Computed values

## barium chromium uranium oxide BaCrUO6 in C2, monoclinic
r2SCAN+U results
μ_Cr: 1.65 μB
μ_U: 0.05 μB

## Cs2BaIn2Br6 in C2/m
r2SCAN+rVV10 results
electron effective mass m* along a direction tilted 2° from the reciprocal axis a*: 0.37 m0
electron effective mass at 2° from the c axis: 2.2 m0
effective electron mass in the b direction: 6.4 m0

## O7P2RbTi in P21/c, monoclinic
r2SCAN+U results
Pugh's ratio B/G: 1.48
longitudinal wave speed cL: 5.66 km/s
transverse sound velocity: 3.37 km/s
average sound velocity: 3.73 km/s
Debye temperature: 459 K
minimum lattice thermal conductivity: 1.2 W m-1 K-1

## Y3Cu2In9 intermetallic in Immm, orthorhombic
r²SCAN results
color coordinate L*: 82
CIELAB a*: 2
yellowness (b*): -1
C*ab: 2